Simulation summary

Crystal	Case	Functional	Remark	Calculated harmonic O-H stretch frequency [cm^-1]	O-H bond length [Å]	H Bader charge [e]
H interstitial in amorphous InGaZnO$_4$	q = -1, hydroxyl, d(O–Ga) = 2.00 Å, d(O–Zn) = 2.04 Å, d(O–In) = 2.31 Å, d(H···O) = 1.9 Å to the next O	r2SCAN	a learned potential made the glass; this method's wavenumbers just missed their lab check	3519	0.972	0.56